DFT results

* InCoMn2 (#216), neutral In antisite on the Mn site (next to 4 Co and 4 Mn), 32 atoms per supercell: N12 (remark: doubtful) density of states within about 0.4 eV of the Fermi level 0.845 states/eV per atom, spin polarisation near the Fermi level 36.35 %, net spin moment of the cell 12.1 μB, largest spin moment on one atom 2.854 μB